Calculated properties

[HSE06 hybrid DFT] Ga3Al2P5 in C2, (100) surface, 17.2 Å film: surface energy γ = 1.4 J/m^2
[MACE-MPA-0 (machine-learned potential)] monoclinic TaTi2Si3 in P2/m, neutral vacant Ta site, 36-atom cell, from the pure elements: energy of formation = 1.3 eV
[r2SCAN meta-GGA] rhombohedral Ta2VFe3 in R-3m, W-for-vanadium substitution, 1 in 4 (remark: doubtful): N(E) within ~0.4 eV of E_F = 0.823 states/eV per atom, spin polarisation in the vicinity of the Fermi level = 15.47 %, M_tot per cell = 23.01 μB, largest local magnetic moment (spin contribution) = 2.353 μB
[r2SCAN meta-GGA] tetragonal AgTaO3(101) slab, 8.0 Å film: E_vac − E_VBM = 6.6 eV
[LAK] rhombohedral LiFeO3 in R-3: calculated largest energy gap near the Fermi level = 1.653 eV, calculated E_gap (HOMO-LUMO) = 1.653 eV
[WC] orthorhombic Cu2TaNb3Sb6 in Fmm2 (remark: doubtful: it includes the strain energy of another functional's geometry): energy of mixing ΔE_mix (reference states: CuNb2Sb3 and CuTa2Sb3, both in space group P-4m2) = -0.727 meV atom⁻¹
[r2SCAN meta-GGA] rhombohedral MgPd5 in R32, Au-for-Pd substitution (next to 2 Mg and 10 Pd), 1 in 20: a = 4.817 Å, c = 13.68 Å, avg. dopant–NN distance (12 neighbors) = 2.800 Å, atomic volume change ΔΩ/Ω_0 = 0.717 %
[r2SCAN+SOC] Ba2PtCu in R3m, Zr substituting for Ba (site 1 of 2), 1 in 14 (remark: doubtful: it includes the strain energy of another functional's geometry): substitutional energy = 1.0 eV
[PBEsol0+SOC] triclinic TaNb3Sn2O12 in P1: energy of mixing ΔE_mix (reference states: Ta2SnO6 and Nb2SnO6, both in space group C2/c) = 0.017 meV atom⁻¹
[BEEF-vdW] hexagonal Mg3Y3CuSi2 in P-62m: N(E) within ~0.4 eV of E_F = 0.392 states/eV per atom
[r2SCAN+D3(BJ)] hexagonal HfTaPd6 in P6_3/mmc, neutral Pd-on-Hf antisite, 32-atom cell, from the pure elements: energy of formation = 2.5 eV
[PBEsol+DMFT] Ti3Au4 in I4/mmm, neutral Au vacancy (14-fold site), 35-atom cell: maximum PM-phase persistent d-shell moment = 0.500 μB, largest instantaneous d-electron local moment = 1.705 μB
[DFT (PBEsol)] monoclinic HfAu5 in C2/m: N(E) within ~0.2 eV of E_F = 0.433 states/eV per atom
[HSE06 hybrid DFT] trigonal Ba3SrNb2O9 in P-3m1, Sn-for-Nb substitution, 1 in 4 (remark: doubtful: it includes the strain energy of another functional's geometry): substitutional energy = 7.1 eV
[TM] tetragonal YbGa2Al2(100) slab in I4/mmm, 6.2 Å film (remark: doubtful: the cell isn't fully relaxed): N(E) within ~0.2 eV of E_F = 0.459 states/eV per atom
[DFT (PBEsol)] orthorhombic Hf2AlSi2 in Immm, neutral vacant Al site, 30-atom cell: N(E) within ~0.4 eV of E_F = 0.349 states/eV per atom
[r2SCAN meta-GGA] Y4AsPSe2 in P2/m, Te substituting for P, 1 in 4: a = 7.077 Å, b-axis length = 4.091 Å, c = 7.127 Å, avg. dopant–NN distance (6 neighbors) = 3.016 Å, atomic volume change ΔΩ/Ω_0 = 1.729 %
[r2SCAN+SOC] tetragonal Ba2TiSe4(100) slab in I4/mmm, 9.8 Å film: electron affinity χ = 4.0 eV
[DFT (PBEsol)] orthorhombic Mg2Cd3S4Se in Imm2: formation energy from the elements = -0.9 eV atom⁻¹
[DFT (PBEsol)] tetragonal TaFePd14 in P4/mmm, neutral Fe-on-Pd antisite (site 4 of 5), 32-atom cell: N(E) within ~0.4 eV of E_F = 0.962 states/eV per atom, spin polarisation in the vicinity of the Fermi level = -13.52 %, M_tot per cell = 11.73 μB, largest local magnetic moment (spin contribution) = 3.251 μB
[r2SCAN meta-GGA] monoclinic Sr2Ni2As2N in C2/m, Sn-for-As substitution, 1 in 8: substitutional energy = 0.9 eV
[DFT-LDA] Ga7P4As3 in Cm, neutral Ga vacancy (site 6 of 7), 42-atom cell: calculated largest energy gap near the Fermi level = 0.489 eV, calculated E_gap (HOMO-LUMO) = 0.000 eV
[HSE06 hybrid DFT] Ac4Cu4O4SeS3 in I4mm: V/N = 19 Å³ per atom
[r2SCAN+SOC] orthorhombic SiSn(001) slab in Fmmm, 16.4 Å film, hydrogen-capped (remark: doubtful: it includes the strain energy of another functional's geometry): surface formation energy with respect to the bulk and H2 molecules = 0.819 J/m^2
[r2SCAN meta-GGA] orthorhombic CaCd3O2S2 in Pmm2: electron effective mass = 0.18 m₀
[rev-vdW-DF2] hexagonal Ca2AgAuAs2(11-20) slab in P-6m2, 8.8 Å film: calculated energy gap = 0.4 eV
[r2SCAN meta-GGA] trigonal CdZn5Se4Te2 in P31m: bulk elastic modulus = 57 GPa
[DFT (PBEsol)] tetragonal CuSn4 in P4/nbm: V/N = 23 Å³ per atom
[HSE06 hybrid DFT] Sr5Bi2O2 in P4/mmm: calculated largest energy gap near the Fermi level = 1.199 eV, calculated E_gap (HOMO-LUMO) = 1.199 eV
[DFT (PBEsol)] ZrTi3Te8, neutral Te vacancy (next to 2 Ti and 1 Zr) in a sheet, 36-atom cell: calculated E_gap (HOMO-LUMO) = 0.000 eV
[DFT (PBEsol)] orthorhombic Na3BrI2(001) slab in Immm, 13.3 Å film: surface energy γ = 0.2 J/m^2
[HSE06 hybrid DFT] monoclinic Cu2In2Sb in C2/m, Li-for-Cu substitution, 1 in 12 (remark: doubtful): substitutional energy = -0.8 eV